DFT results

Q: What does r2SCAN+rVV10 give for P63mc GaN(11-20) on Cm AlGa3N4(010) [wurtzite (11-20)]?
A: The work per unit area to separate the interface into two free surfaces is 4.53 J/m^2, the minimum atom–atom distance between film and substrate is 1.89 Å and the interfacial dipole is 0.0946 eV.

Q: What does r2SCAN+rVV10 give for TbN(100) on a La2O2Te(103) substrate?
A: The work per unit area to separate the interface into two free surfaces is 0.961 J/m^2, the minimum atom–atom distance between film and substrate is 2.28 Å and the interfacial dipole is -0.203 eV.

Task: estimate the r2SCAN+rVV10 result for F-43m CdSe(110) on Pnma MoO3(100), fit 2.
Answer: work per unit area to separate the interface into two free surfaces 0.199 J/m^2, minimum atom–atom distance between film and substrate 2.69 Å and interfacial dipole -0.596 eV

Task: estimate the r2SCAN+rVV10 result for P213 RuSi(110) on F-43m SiGe(110).
Answer: work per unit area to separate the interface into two free surfaces 2.82 J/m^2, minimum atom–atom distance between film and substrate 2.34 Å and interfacial dipole 0.320 eV

Q: What does r2SCAN+rVV10 give for KDyS2(10-14) on a GaAs(110) substrate?
A: The work per unit area to separate the interface into two free surfaces is 0.537 J/m^2, the minimum atom–atom distance between film and substrate is 2.43 Å and the interfacial dipole is -1.33 eV.

Task: estimate the r2SCAN+rVV10 result for Cu2CdSiTe4(001) on a CuPN2(101) substrate.
Answer: work per unit area to separate the interface into two free surfaces 1.21 J/m^2, minimum atom–atom distance between film and substrate 1.93 Å and interfacial dipole -0.479 eV

Q: What does r2SCAN+rVV10 give for WN(0001) on an Au(111) substrate, fit 2?
A: The work per unit area to separate the interface into two free surfaces is 3.78 J/m^2, the minimum atom–atom distance between film and substrate is 2.65 Å and the work function difference (WN minus Au) is -0.0196 eV.

Q: What does r2SCAN+rVV10 give for AgMg(110) in contact with Zr-terminated Zr2SnC(0001) (211 MAX type)?
A: The reversible work per unit area to separate the interface into two free surfaces is 2.75 J/m^2, the work of adhesion (capped at twice the metal surface energy) is 2.18 J/m^2, the angle of contact is 0 ° and the equilibrium interfacial distance d_0 is 2.56 Å.

Q: What does r2SCAN+rVV10 give for F-43m GaP(110) on P4/nmm SrHCl(001)?
A: The work per unit area to separate the interface into two free surfaces is 0.184 J/m^2, the minimum atom–atom distance between film and substrate is 3.27 Å and the interfacial dipole is 0.0997 eV.

Task: estimate the r2SCAN+rVV10 result for CaF2(111) on an InVO4(010) substrate.
Answer: work per unit area to separate the interface into two free surfaces 0.677 J/m^2, minimum atom–atom distance between film and substrate 2.07 Å and interfacial dipole -1.49 eV

Task: estimate the r2SCAN+rVV10 result for K2Pt(110) on a BaSnO3(110) substrate.
Answer: work per unit area to separate the interface into two free surfaces 1.39 J/m^2, minimum atom–atom distance between film and substrate 2.47 Å and interfacial dipole -2.49 eV

Task: estimate the r2SCAN+rVV10 result for CaZrO3(001) on an InSb(110) substrate.
Answer: work per unit area to separate the interface into two free surfaces 0.515 J/m^2, minimum atom–atom distance between film and substrate 2.20 Å and interfacial dipole -0.965 eV